Formula  Case  Theory  Remark  Energy with respect to the bulk monoclinic (P21/c) phase and isolated H2O at 0 K [meV per cation]
freestanding ZrO2 membrane with (100) faces and 8 cation layers, derived from the tetragonal P42/nmc polymorph  planes indexed using lattice constants 3.6, 3.6, 5.2 Å, after adsorption of 5 H2O on each face of the 37 Å² cell  r²SCAN on r²SCAN+rVV10 geometries  not checked against measurements; it may have no barrier to the lower form; only metastable  -138.1